Simulation summary

We ran DFT-PBEsol on a (100)-oriented tetragonal ordered ZnS0.8Te0.2 surface (I-4m2, No. 119) (5.9 Å thick film) (remark: doubtful: the cells may differ in a second way, such as a distortion that only some of them made, so their differences needn't come from the stated change) and found that its film thickness (nucleus to nucleus) is 4.668 Å. We ran DFT-PBEsol on a (11-20)-oriented trigonal BaAlSiH surface (P3m1, No. 156) (4.3 Å thick film) and found that its film thickness (nucleus to nucleus) is 4.664 Å and its minimum interatomic distance is 1.682 Å.